DFT results

| Crystal | System | Method | Remark | O K-edge σ$_{abs}$ at peak 1 of 2 [Mb] | Peak absorption cross section at the oxygen K edge (2nd peak out of 2) [Mb] |
|---|---|---|---|---|---|
| InGaZnO$_{4}$ (amorphous) | O atom (neighbours Ga at 1.90 Å (which has 4 O), In at 2.18 Å (5 O), In at 2.23 Å (6 O), In at 2.56 Å (6 O)), defect-free, quenched sample 5, 1 eV broadening, energy scale calibrated to ZnO's measured peak | r2SCAN with half a core hole | not checked against measurements; a learned potential made the glass | 1.20 | 0.95 |